{"formula": "Si5H8Cl4", "sg": "I-4", "xc": "r²SCAN+rVV10 shifted to the HSE06 gap", "threshold energy for direct absorption of 1 per micrometer [eV]": 4.71, "theoretical absorption onset relative to the band gap [eV]": 0.04, "threshold energy for direct absorption of 10 per micrometer [eV]": 5.33, "α_dir(589 nm) [per μm]": 0.00, "ideal solar cell efficiency for a 0.5 μm thick absorber with direct absorption only [%]": 0.0}
{"formula": "monoclinic NiLiNa₃TeO₆", "sg": "C2", "xc": "r²SCAN+U shifted to the HSE06 gap", "threshold energy for direct absorption of 1 per micrometer [eV]": 4.87, "theoretical absorption onset relative to the band gap [eV]": 0.83, "threshold energy for direct absorption of 10 per micrometer [eV]": 5.31, "α_dir(589 nm) [per μm]": 0.00, "ideal solar cell efficiency for a 0.5 μm thick absorber with direct absorption only [%]": 0.0}
{"formula": "monoclinic YTbRb₂S₄", "sg": "P2/m", "xc": "r²SCAN+rVV10 shifted to the HSE06 gap", "remark": "4f levels left out", "threshold energy for direct absorption of 1 per micrometer [eV]": 3.84, "theoretical absorption onset relative to the band gap [eV]": 0.63, "threshold energy for direct absorption of 10 per micrometer [eV]": 3.92, "α_dir(589 nm) [per μm]": 0.00, "ideal solar cell efficiency for a 0.5 μm thick absorber with direct absorption only [%]": 0.2}
{"formula": "monoclinic BaP₂S₆", "sg": "C2/c", "xc": "r²SCAN+rVV10 shifted to the HSE06 gap", "threshold energy for direct absorption of 1 per micrometer [eV]": 3.36, "theoretical absorption onset relative to the band gap [eV]": 0.28, "threshold energy for direct absorption of 10 per micrometer [eV]": 3.88, "α_dir(589 nm) [per μm]": 0.00, "ideal solar cell efficiency for a 0.5 μm thick absorber with direct absorption only [%]": 1.8}
{"formula": "monoclinic SrCl₂·2H₂O", "sg": "C2/c", "xc": "r²SCAN+rVV10 shifted to the HSE06 gap", "threshold energy for direct absorption of 1 per micrometer [eV]": 6.77, "theoretical absorption onset relative to the band gap [eV]": 0.07, "threshold energy for direct absorption of 10 per micrometer [eV]": 7.66, "α_dir(589 nm) [per μm]": 0.00, "ideal solar cell efficiency for a 0.5 μm thick absorber with direct absorption only [%]": 0.0}
{"formula": "hexagonal V₃Pb₅O₁₂Cl", "sg": "P6₃/m", "xc": "r²SCAN shifted to the HSE06 gap", "threshold energy for direct absorption of 1 per micrometer [eV]": 4.16, "theoretical absorption onset relative to the band gap [eV]": 0.27, "threshold energy for direct absorption of 10 per micrometer [eV]": 4.24, "α_dir(589 nm) [per μm]": 0.00, "ideal solar cell efficiency for a 0.5 μm thick absorber with direct absorption only [%]": 0.0}
{"formula": "NZP-type RbHf₂P₃O₁₂", "xc": "r²SCAN shifted to the HSE06 gap", "threshold energy for direct absorption of 1 per micrometer [eV]": 7.25, "theoretical absorption onset relative to the band gap [eV]": 0.18, "threshold energy for direct absorption of 10 per micrometer [eV]": 7.37, "α_dir(589 nm) [per μm]": 0.00, "ideal solar cell efficiency for a 0.5 μm thick absorber with direct absorption only [%]": 0.0}
{"formula": "triclinic C₁₅H₁₄N₄O", "sg": "P1̄", "xc": "r²SCAN+rVV10 shifted to the HSE06 gap", "threshold energy for direct absorption of 1 per micrometer [eV]": 4.48, "theoretical absorption onset relative to the band gap [eV]": 0.03, "threshold energy for direct absorption of 10 per micrometer [eV]": 4.61, "α_dir(589 nm) [per μm]": 0.00, "ideal solar cell efficiency for a 0.5 μm thick absorber with direct absorption only [%]": 0.0}